DFT results

gas-phase reaction SiH3(Me-amd) → SiH2(Me-amd) + H, Me-amd: N,N'-dimethylacetamidinato; a collision-limit estimate on CCSD(T)//PBE0-D3(BJ) (remark: not checked against measurements); log10 of an upper bound on the high-pressure rate constant in s⁻¹ (200 °C): -25.3; log10 of an upper bound on the high-pressure rate constant in s⁻¹ (300 °C): -17.9; log10 of an upper bound on the high-pressure rate constant in s⁻¹ (400 °C): -12.7
gaseous InMe2(OiPr), name: isopropoxodimethylindium; binary-encounter-Bethe (BEB) theory on Hartree-Fock orbitals with an ωB97M-V threshold (remark: not checked against measurements); electron-impact ionization rate coefficient (Maxwellian electrons, kT = 2 eV): 4.3e-16 m³/s; electron-impact ionization rate coefficient (Maxwellian electrons, kT = 3 eV): 3.4e-15 m³/s; electron-impact ionization rate coefficient (Maxwellian electrons, kT = 5 eV): 2.3e-14 m³/s; electron-impact ionization rate coefficient (Maxwellian electrons, kT = 10 eV): 1.3e-13 m³/s
OH-terminated m-HfO₂(1̄11) (terminal OH: 2.3 nm⁻², bridging OH: 2.3 nm⁻²), F atom (bonded to W; F-W 1.86 Å) of intact adsorbed WF6, surface coverage 0.76 nm⁻²; PBEsol ΔSCF on r2SCAN+rVV10 geometries (remark: not checked against measurements); core-level F 1s binding-energy shift (relative to F bonded to W in gaseous WF6): -3.37 eV
gas-phase negative ion formation via e⁻ + SiH₃(OCH₂CF₃) → SiH₂(OCH₂CF₃)⁻ + H; ωB97M-V//ωB97X-D3(BJ) (remark: not checked against measurements); thermochemical threshold energy at 0 K: 2.09 eV
amorphous Si3N4 with 4.3 NH2 and 4.3 NH per nm², Hf atom (in Cl3Hf; bonded to 3 Cl, and to 3 N of the surface) of the adsorbed product of the step N-H* + HfCl4 → N-HfCl3* + HCl, coverage 0.86 per nm²; r2SCAN ΔSCF on r2SCAN+rVV10 geometries (remark: not checked against measurements; one small patch, and a learned potential made the glass; the surface is metastable, as it has a lower form; the product may have lower forms; less sure, as electrons probably drifted into a level that the hole pulls down; less sure for a transition metal in a compound); core-level Hf 4f7/2 binding-energy shift (relative to Hf bonded to 4 Cl in gaseous HfCl4): -3.43 eV; final-state (screening) part of the Hf 4f7/2 shift (relative to Hf bonded to 4 Cl in gaseous HfCl4): -1.25 eV
cubic BAs, tungsten interstitial; DD-RSH-CAM (remark: a lower state may be missing; spin-orbit coupling matters here, and is left out; less sure for a partly filled d or f shell; this method missed its lab check); transition level above valence band (+1/0): 0.65 eV; transition level below conduction band (+1/0): 1.14 eV
Nb at the Σ9 (221)[1-10] symmetric tilt grain boundary in bcc Mo, substituting for Mo 1.1 Å from the boundary plane, one solute atom per 0.89 nm²; DFT (r2SCAN) (remark: this method missed its lab check); segregation energy from a substitutional site in bulk Mo (negative if bound): -0.12 eV
hydroxylated (0001) surface of hexagonal La₂O₃ with 10.0 OH groups per nm², reaction O-H* + Hf(NEtMe)4 → O-Hf(NEtMe)3* + HNEtMe (first ligand exchange), in-plane supercell area 1.20 nm²; RPBE//r2SCAN+rVV10 (remark: r2SCAN+rVV10 missed its lab check on barriers; crowded by its periodic images); activation barrier (from the adsorbed state): 0.42 eV; transition-state energy (relative to the separated reactants): 1.65 eV; reverse barrier (from the adsorbed products): 1.25 eV
amorphous oxide with a metal composition of In:Ga:Zn = 1:3:2, 24 Zn atoms, melt-quench model no. 5, without defects; LAK on r2SCAN geometries (remark: such values missed their lab check; a learned potential made the glass); mean size of the quadrupole coupling C_Q of ⁶⁷Zn (over all): 22.0 MHz; mean size of the quadrupole coupling C_Q of ⁶⁷Zn (over the 21 bonded to 4 O): 22.3 MHz; mean size of the quadrupole coupling C_Q of ⁶⁷Zn (over the 3 bonded to 5 O): 19.6 MHz
ruthenium (101̄5) surface with adsorbed BH, slab cell with a surface area of 1.35 nm²; rev-vdW-DF2; work function (11.8 per nm²): 5.47 eV; mean Bader charge per adsorbate (11.8 per nm²): -0.04 e; work function (14.8 per nm²): 5.51 eV; mean Bader charge per adsorbate (14.8 per nm²): -0.01 e; work function (17.7 per nm²): 5.28 eV; mean Bader charge per adsorbate (17.7 per nm²): 0.00 e
P segregated at the fcc Cu Σ5 (310)[001] symmetric tilt GB, occupying Cu lattice sites, 2.47 solutes per nm²; PBEsol + Landauer transport (remark: the same calculation in r2SCAN missed its lab check on pure metals' clean boundaries; may not be converged); specific resistance added to the clean boundary's: 0.176 fΩ m²; specific resistance: 0.327 fΩ m²; mean electron reflection probability: 27.3 %; Landauer conductance per area: 0.8336 ×10¹⁵ S/m²
the reaction Al(CH3CH(CH2)CH3)2F* → Al(CH3CH(CH2)CH3)2* + F* on Al-terminated Al3Ti(110); rev-vdW-DF2 (remark: this method missed its lab check; only an estimate, as no saddle converged); activation barrier from the adsorbed reactant: 0.51 eV; energy of the transition state relative to the gas-phase reactant: -1.08 eV
zinc blende InP, lithium-for-indium substitution, spin state with total moment 0 μB for defect charge 0 and 1 μB for defect charge -1; hybrid DFT (HSE06) (remark: one vibration describes it poorly; such values missed their lab check); effective phonon energy (charge 0, along the 0/-1 configuration coordinate): 33 meV; effective phonon energy (charge -1, along the 0/-1 configuration coordinate): 23 meV
O-site F dopant in a-In₂O₃, mean over sites, Fermi level at the conduction band minimum, against ½F₂ and ½O₂; HSE06 (relaxed in HSE06) (remark: a learned potential made the glass; not checked against measurements; the sites that gave a value needn't be typical; some sites trap no further electrons; some of its traps are shallow in r2SCAN, and may ionise in a larger cell); formation energy (charge -1): 0.89 eV
amorphous oxide with a metal composition of In:Ga:Zn = 1:3:6, Ga atom (neighbours O at 1.85, 1.86 and 1.90 Å; nearest metal Zn at 3.08 Å; 2.06 Å from the defect) with the most spin in its sphere at an O vacancy (charge +1; the missing O was bonded to 1 In, 1 Ga and 1 Zn; nearest metals Ga at 2.1 Å, In at 2.1 Å, Zn at 2.5 Å, Zn at 3.2 Å and Ga at 3.4 Å); DFT (r2SCAN) (remark: a learned potential made the glass; this form is never the stable one in HSE06); net s spin on the atom (in its PAW sphere): 0.129 electrons; net p spin on the atom (in its PAW sphere): 0.107 electrons; net d spin on the atom (in its PAW sphere): 0.001 electrons
gaseous Fe(acac)2, acac: acetylacetonato; r2SCAN-D4//PBE0-D3(BJ); energy of the triplet relative to the quintet: 42.9 kJ/mol
gas-phase ion-pair formation e⁻ + GeMeCl3 → GeCl3⁻ + CH3⁺ + e⁻; r2SCAN-D4//ωB97X-D3(BJ) (remark: not checked against measurements); thermochemical threshold energy at 0 K: 9.49 eV
a-Al₂O₃ slab with 7.2 surface OH per nm², Mo(CO)6 adsorbed on a full inhibitor layer of HCOOH (bound by HCOOH + OH* → CHO2* + H2O; 4.5 per nm²), in-plane cell area 1.11 nm²; HSE06-D3(BJ)//r2SCAN+rVV10 (remark: not checked against measurements; one patch of a glass that a learned potential made; the slab has a lower form); molecular adsorption energy (negative if bound): -0.65 eV
two-atom system of uncharged Rb and Sb in free space, sign convention: + for a positive Sb end, state: lowest found; scalar-relativistic r2SCAN; dipole moment (2.2 Å apart): -7.17 D; dipole moment (2.4 Å apart): -7.20 D; dipole moment (2.6 Å apart): -8.15 D; dipole moment (2.8 Å apart): -8.98 D; dipole moment (3 Å apart): -8.70 D
amorphous InGaZnO₄ with a low mass density of 5.53 g cm⁻³, Zn atom (bonded to 4 O; 3.52 Å from the defect) at an O vacancy holding one H (charge +1; as H on metal; the missing O was bonded to 1 In and 2 Ga; nearest metals Ga at 1.7 Å, In at 2.2 Å, Ga at 2.5 Å, Zn at 3.0 Å and Ga at 3.5 Å); DFT (r2SCAN) (remark: such values missed their lab check; a learned potential made the glass); quadrupole coupling C_Q of ⁶⁷Zn: -14.9 MHz; field-gradient asymmetry η: 0.38
the gas-phase dissociative electron attachment e⁻ + Cu(NHMe) → Cu + NHMe⁻; CCSD(T)//ωB97X-D3(BJ) (remark: not checked against measurements); thermochemical threshold energy at 0 K: 1.88 eV
hydrogenated amorphous silicon-carbon alloy (a-SiC:H) with 42 at.% H (model composition Si₄₀C₄₄H₆₀), one NH3 molecule, static structure, most stable location in one simulation box, center-to-nearest-atom distance in undisturbed glass: 1.76 Å, shortest H···H contact: 1.82 Å; r2SCAN+rVV10 (remark: the glass is a bond-switching model); Bader charge of the molecule: -0.02 e; longest bond length in the molecule: 1.028 Å; largest displacement of an atom of the glass: 1.11 Å; strain energy of the glass: 1.03 eV
ZrO2 (space group P42/nmc), Si on Zr's site, with the pure elements as reservoirs; rev-vdW-DF2 with HSE06 band edges (remark: not checked against measurements); formation energy with Fermi level in mid gap: 3.01 eV; most stable charge with Fermi level in mid gap: 0.00 e
clean 2×1-reconstructed Si(001) surface with one P impurity just beneath the reaction site, reaction AsH3(g) → AsH2* + H* (dissociative adsorption) at the two atoms of one dimer (bare Si and bare Si), in-plane supercell area 2.36 nm²; rev-vdW-DF2//r2SCAN+rVV10 (remark: r2SCAN+rVV10 missed its lab check on barriers; a lower path may exist); transition-state energy (relative to the separated reactants): -0.26 eV; reverse barrier: 2.04 eV